Computed values

Q: What does r2SCAN meta-GGA give for Ca2Pd4SnGe3 in P-4m2?
A: The imaginary part of the interband dielectric function at 0.5 eV is 56, the imaginary part of the interband dielectric function at 0.75 eV is 57, the imaginary part of the interband dielectric function at 1 eV is 41, the imaginary part of the interband dielectric function at 1.25 eV is 31, the imaginary part of the interband dielectric function at 1.5 eV is 19 and the imaginary part of the interband dielectric function at 2 eV is 10.